First-principles data

crystal; space group; method; result
Ti2MnCuAl4; P4/mmm; PBEsol; "density 4.65 g/cm³; energy above competing phases 73 meV/atom; states at Fermi level 0.73 per eV per atom"
Pt4Ge; P4/nbm; r2SCAN; "density 17.75 g/cm³; energy above competing phases 110 meV/atom; cohesive energy 5.47 eV/atom; states at Fermi level 0.56 per eV per atom"
HfNbCu2; Pm-3m; r2SCAN; "density 10.48 g/cm³; energy above competing phases 183 meV/atom; cohesive energy 5.10 eV/atom; states at Fermi level 0.89 per eV per atom"
KNiO2; P-1; r2SCAN; "density 3.66 g/cm³; energy above competing phases 35 meV/atom; cohesive energy 4.12 eV/atom"